Simulation summary

optB88-vdW//rev-vdW-DF2 predicts that an adlayer of hfac on Ru(0001) (1.59 nm² cell, hfac: hexafluoroacetylacetonate) (remark: not checked against measurements; a forced packing, past saturation) has a mean energy of formation per adspecies at a surface density of 3.8 nm⁻², relative to H2O, CH4, HF and H2 gases of 8.78 eV and a mean energy of formation per adspecies at a surface density of 4.4 nm⁻², relative to H2O, CH4, HF and H2 gases of 9.29 eV.
r2SCAN+rVV10//rev-vdW-DF2 gives an adlayer of CH on Pt(111) (1.29 nm² cell) (remark: lies above a mixture of thinner and denser layers in rev-vdW-DF2) an average formation energy per adsorbate at a coverage of 13.2 nm⁻², relative to gas-phase CH4 and H2 of 1.52 eV.
r2SCAN+rVV10//rev-vdW-DF2 predicts that Si-terminated Mo5Si3(110) with an adlayer of Cl atoms (lateral cell area: 1.01 nm²) (remark: not checked against measurements; the surface itself rearranges) has a mean energy of formation per adsorbate from Cl2(g) at 14.9 per nm² of -1.18 eV.
r2SCAN+rVV10//rev-vdW-DF2 gives an adlayer of SiH3 on Co/Si-terminated CoSi(100) (1.17 nm² cell) (remark: not checked against measurements; at best metastable in rev-vdW-DF2; the slab's lower magnetic state isn't used) an average formation energy per adsorbate at a coverage of 7.7 nm⁻², relative to gas-phase SiH4 and H2 of -0.81 eV and an average formation energy per adsorbate at a coverage of 10.2 nm⁻², relative to gas-phase SiH4 and H2 of -0.19 eV.
rev-vdW-DF2 predicts that atomic C overlayer on the Si-Ti co-terminated (0001) face of Ti5Si3 (lateral cell area: 1.44 nm²) (remark: not checked against measurements) has an average formation energy per adsorbate at a coverage of 2.1 nm⁻², relative to gas-phase CH4 and H2 of -1.43 eV.
rev-vdW-DF2 gives the CH3O* adlayer on TiSi(210) (Si termination, b < c < a) (lateral cell area: 0.97 nm²) (remark: not checked against measurements) a coverage-dependent average formation energy per adsorbate, θ = 9.2 nm⁻², relative to CH4, H2O and H2 in the gas phase of 0.27 eV and a coverage-dependent average formation energy per adsorbate, θ = 10.3 nm⁻², relative to CH4, H2O and H2 in the gas phase of 0.43 eV.
RPBE//rev-vdW-DF2 predicts that SiF on Rh(111) (lateral cell area: 1.01 nm²) (remark: the surface itself rearranges; at best metastable in rev-vdW-DF2) has a coverage-dependent average formation energy per adsorbate, θ = 15.9 nm⁻², relative to HF, SiH4 and H2 in the gas phase of -1.15 eV.
RPBE//rev-vdW-DF2 gives HCOO on Ir(211) (lateral cell area: 1.09 nm²) (remark: lies above a mixture of thinner and denser layers in rev-vdW-DF2) a coverage-dependent average formation energy per adsorbate, θ = 6.4 nm⁻², relative to H2O, CH4 and H2 in the gas phase of 2.06 eV.
RPBE//rev-vdW-DF2 gives CH3C on Mo(321) (lateral cell area: 1.11 nm²) an average formation energy per adsorbate at a coverage of 0.9 nm⁻², relative to gas-phase CH4 and H2 of 1.71 eV, an average formation energy per adsorbate at a coverage of 2.7 nm⁻², relative to gas-phase CH4 and H2 of 1.64 eV, an average formation energy per adsorbate at a coverage of 4.5 nm⁻², relative to gas-phase CH4 and H2 of 1.62 eV, an average formation energy per adsorbate at a coverage of 5.4 nm⁻², relative to gas-phase CH4 and H2 of 1.61 eV, an average formation energy per adsorbate at a coverage of 7.2 nm⁻², relative to gas-phase CH4 and H2 of 1.81 eV and an average formation energy per adsorbate at a coverage of 9.0 nm⁻², relative to gas-phase CH4 and H2 of 2.12 eV.
rev-vdW-DF2 gives N adatom overlayer on Si-terminated TiSi2(111) (C54 phase) (lateral cell area: 1.36 nm²) (remark: not checked against measurements; the surface itself rearranges; at best metastable in rev-vdW-DF2; lies above a mixture of thinner and denser layers in rev-vdW-DF2) a mean energy of formation per adsorbate from N2(g) at 11.0 per nm² of -1.16 eV.
RPBE//rev-vdW-DF2 gives CH3O-covered Mo/Si-terminated tetragonal MoSi2(110) (lateral cell area: 1.25 nm²) (remark: not checked against measurements; the surface itself rearranges; may be far too high, as forms that rebuild the surface were set aside) a coverage-dependent average formation energy per adsorbate, θ = 12.0 nm⁻², relative to CH4, H2O and H2 in the gas phase of 2.07 eV.
r2SCAN+rVV10//rev-vdW-DF2 gives an adlayer of atomic Ir on Al/Ir-terminated IrAl(110) (1.02 nm² cell) (remark: not checked against measurements; lies above a mixture of thinner and denser layers in rev-vdW-DF2) a mean formation energy per adsorbate at 3.9 per nm², against Ir(s) of 1.25 eV, a mean formation energy per adsorbate at 5.9 per nm², against Ir(s) of 1.22 eV, a mean formation energy per adsorbate at 7.8 per nm², against Ir(s) of 0.88 eV, a mean formation energy per adsorbate at 9.8 per nm², against Ir(s) of 0.78 eV, a mean formation energy per adsorbate at 11.7 per nm², against Ir(s) of 0.62 eV and a mean formation energy per adsorbate at 13.7 per nm², against Ir(s) of 0.49 eV.